DFT results

1. BiSeBr, neutral Br vacancy in a sheet, 36-atom cell, from the pure elements: HSE formation energy 2.07 eV
2. Ag₃SbF₁₂ (space group P-1), neutral fluorine vacancy (site 4 of 6), relative to the pure elements, supercell of 32 atoms: r²SCAN formation energy 1.76 eV